Calculated properties

With RPBE on rescaled r2SCAN geometries, we obtain for one Ar atom captured by the Al monovacancy in TiAl₃ in I4/mmm, no. 139 (most stable of the nonequivalent Al vacancy sites) (remark: not checked against measurements; the lowest interstitial has a host atom off its site, which may take a high barrier to reach; in the undisturbed crystal it would dissolve less, bind to vacancies much more strongly and perhaps move faster) a log10 of the vacancy concentration per host atom required to trap 50% of the Ar at 100 °C of -58.2, a log10 of the vacancy concentration per host atom required to trap 50% of the Ar at 400 °C of -32.2 and a log10 of the vacancy concentration per host atom required to trap 50% of the Ar at 800 °C of -20.2.
With RPBE on rescaled r2SCAN geometries, we obtain for Ar trapped at a vacancy of Si in TiSi2 in Fddd (remark: not checked against measurements; the small cell strains the interstitial, raising its energy) a log10 of the vacancy concentration per host atom required to trap 50% of the Ar at 100 °C of -60.1, a log10 of the vacancy concentration per host atom required to trap 50% of the Ar at 400 °C of -33.4 and a log10 of the vacancy concentration per host atom required to trap 50% of the Ar at 800 °C of -21.0.
With RPBE on rescaled r2SCAN geometries, we obtain for Ar trapped at a vacancy of Ir in IrO2 in P42/mnm (remark: not checked against measurements) a log10 of the vacancy concentration per host atom required to trap 50% of the Ar at 100 °C of -57.1, a log10 of the vacancy concentration per host atom required to trap 50% of the Ar at 400 °C of -32.0 and a log10 of the vacancy concentration per host atom required to trap 50% of the Ar at 800 °C of -20.3.
Calculations on one Ar atom captured by the Ta monovacancy in TaC in Fm3̄m, no. 225 with r2SCAN+rVV10 on rescaled r2SCAN geometries (remark: not checked against measurements; the small cell strains the interstitial, raising its energy) yield a log10 of the vacancy concentration per host atom required to trap 50% of the Ar at 100 °C of -83.1, a log10 of the vacancy concentration per host atom required to trap 50% of the Ar at 400 °C of -45.5 and a log10 of the vacancy concentration per host atom required to trap 50% of the Ar at 800 °C of -28.1.